Within r²SCAN+rVV10, Cs4HgP2S8 (space group P-1, triclinic) is found to have a dNN(P–S) of 2.01 Å, a dNN(Hg–S) of 2.35 Å and a dNN(Cs–S) of 3.44 Å. Within r2SCAN meta-GGA, BaCoOS (space group Cmcm, orthorhombic) is found to have an average Ba Bader charge of 1.51 e, an average Co Bader charge of 1.03 e, an average O Bader charge of -1.32 e and an average S Bader charge of -1.21 e. Within r²SCAN+U, Cs4PaU3O12 (space group Im-3m, cubic) is found to have a number of electrons in occupied 6d states per U atom of 1.6, a centroid of the occupied U 6d PDOS (E_VBM = 0) of -3.42 eV, a number of electrons in occupied 5f states per U atom of 2.5, a centroid of the occupied U 5f PDOS (E_VBM = 0) of -1.27 eV, a number of electrons in occupied 2p states per O atom of 4.7 and a centroid of the occupied O 2p PDOS (E_VBM = 0) of -2.24 eV. Mg(HSeO3)2 (space group P21/c, monoclinic) was studied in r2SCAN meta-GGA, where its average Mg Bader charge equals 1.78 e, its average H Bader charge equals 0.65 e, its average Se Bader charge equals 2.11 e and its average O Bader charge equals -1.22 e. Within r2SCAN meta-GGA, Ag2Al2TeS3 (space group C2, monoclinic) is found to have a me* (DOS) of 0.23 m₀, a CB effective density of states at 300 K of 2.8e+18 cm⁻³, an energy offset of the second conduction band from the first of 0.95 eV, an effective mass (holes) of 2.6 m₀, a hole DOS effective mass of 8.6 m₀ and a valence band effective density of states Nv at 300 K of 6.3e+20 cm⁻³. YCoSi2 (space group P21/m) was studied in r2SCAN meta-GGA, where its ωp equals 3.67 eV, its RMS Fermi velocity equals 4.81 ×10⁵ m/s, its electrical resistivity times electron MFP equals 18.4 ×10⁻¹⁶ Ω m², its minimum plasma frequency equals 2.76 eV, its largest principal plasma frequency equals 4.52 eV and its ρλ product along the best axis equals 12.5 ×10⁻¹⁶ Ω m². Within r²SCAN+rVV10 shifted to the HSE06 gap, Li2TlAg3Br6 (space group C2/m, monoclinic) is found to have a n∞ of 2.07, an electronic contribution to the dielectric constant of 4.28, a refractive index at a wavelength of 589 nm of 2.14, a birefringence Δn at long wavelengths of 0.066, a refractive-index anisotropy at 589 nm of 0.081 and an Abbe number Vd of 19. Ag4Bi2O5 (space group Pnna, orthorhombic) was studied in GW (G₀W₀@r²SCAN), where its calculated direct gap Eg^dir equals 2.87 eV, its spectral weight of the quasiparticle peak at the VBM equals 0.74, its CBM quasiparticle weight Z equals 0.78, its calculated Eg (with SOC) equals 2.70 eV and its calculated direct gap Eg,dir with spin-orbit coupling included equals 2.73 eV. PdTiO4 (space group Cmmm) was studied in r2SCAN meta-GGA, where its Pd-4d N(EF) per eV per Pd atom equals 0.033, its Ti-3d N(EF) per eV per Ti atom equals 0.009 and its O-2p N(EF) per eV per O atom equals 0.017. Within r2SCAN meta-GGA, RbK(BH4)2 (space group R-3m, rhombohedral) is found to have a me* (DOS) of 1.4 m₀, a CB effective density of states at 300 K of 4.3e+19 cm⁻³, an energy offset of the second conduction band from the first of 1.26 eV, an effective mass (holes) of 5.9 m₀, a hole DOS effective mass of 8.8 m₀ and a valence band effective density of states Nv at 300 K of 6.6e+20 cm⁻³. Within r²SCAN+rVV10, C13H13BrF3NO5 (space group P-1) is found to have an effective mass of holes in a direction inclined at 9° to [011] of 8.2 m₀. YNiRh2Si2 (space group Imma, orthorhombic) was studied in r2SCAN meta-GGA, where its ρλ along the worst axis equals 27.1 ×10⁻¹⁶ Ω m². Ag5(PO4)Te (space group P4/nmm, tetragonal) was studied in r2SCAN meta-GGA, where its principal component of the electric field gradient at the tellurium site equals 12.3 ×10²¹ V/m² and its EFG asymmetry parameter η at the Te site equals 0.00. Cs4IrO4 (space group I4/m, tetragonal) was studied in r²SCAN+rVV10, where its magnitude of ms(Ir) with SOC equals 1.11 μ_B and its magnitude of ms(O) with SOC equals 0.27 μ_B. TaIrZn (space group P-62m) was studied in r2SCAN meta-GGA, where its ρλ along the worst axis equals 20.3 ×10⁻¹⁶ Ω m². Y4NiPd3 (space group Pmm2) was studied in r2SCAN meta-GGA, where its heat of formation equals -0.8 eV/atom. Hf2MnFe5B2 (space group P4/mbm) was studied in r2SCAN meta-GGA, where its dNN(Fe–B) equals 2.14 Å, its dNN(Hf–B) equals 2.46 Å and its dNN(Mn–Fe) equals 2.53 Å. Within r2SCAN meta-GGA, RbCuF3 (space group P4/mbm, tetragonal) is found to have a magnetic moment of 0.0 Bohr magnetons per atom. YScBrCl2 (space group C2/m, monoclinic) was studied in r²SCAN+rVV10, where its hole DOS effective mass equals 14 m₀, its valence band effective density of states Nv at 300 K equals 1.4e+21 cm⁻³ and its splitting of the top two valence bands equals 0.20 eV. Within r²SCAN shifted to the HSE06 gap, ScGeF7 (space group P21/m, monoclinic) is found to have a threshold energy for direct absorption of 1 per micrometer of 8.28 eV, a calculated energy difference ΔE (absorption onset minus band gap) of 0.39 eV, a threshold energy for direct absorption of 10 per micrometer of 8.72 eV, an α_dir(589 nm) of 0.00 per μm and an ideal solar conversion efficiency of a 0.5 micron thick PV cell without phonon-assisted absorption of 0.0 %. Within r2SCAN meta-GGA, SrY2Rh9 (space group R-3m, rhombohedral) is found to have a spectral extent of optical hyperbolicity of 0.00 eV and a mean interband ε″ (800–2500 nm) of 58. BaLaGaO4 (space group P212121) was studied in r2SCAN meta-GGA, where its K/μ equals 2.18, its longitudinal sound velocity equals 5.22 km/s, its transverse elastic wave velocity vt equals 2.78 km/s, its average sound speed v_avg equals 3.11 km/s, its Debye characteristic temperature equals 372 K and its κph,min equals 0.97 W/m-K. TeSeBr (space group Cmcm, orthorhombic) was studied in r²SCAN+rVV10, where its ωp equals 4.12 eV, its RMS Fermi velocity equals 8.93 ×10⁵ m/s, its electrical resistivity times electron MFP equals 28.2 ×10⁻¹⁶ Ω m², its minimum plasma frequency equals 0.61 eV, its largest principal plasma frequency equals 6.79 eV and its ρλ product along the best axis equals 10.5 ×10⁻¹⁶ Ω m². Within r²SCAN + spin-orbit coupling, C14H14N2O (space group P-1) is found to have a valence-band spin-splitting energy of 0.00 meV, a valence-band spin-splitting strength αv of 0.00 eV Å, a spin splitting of the conduction band of 0.00 meV and a spin-splitting parameter α of the conduction band of 0.00 eV Å.